Y4Au3Li (P4/mmm) by r2SCAN meta-GGA (remark: without LO-TO splitting) => top zone-centre optical mode 326 cm^-1
NaPbIrH<sub>6</sub> (F-43m) by LC-ωPBE => isotropic Poisson ratio (VRH) 0.340, speed of sound (longitudinal, polycrystalline) 3.148 km/s, polycrystalline transverse sound velocity 1.551 km/s, Debye temperature from elastic wave velocities 231.4 K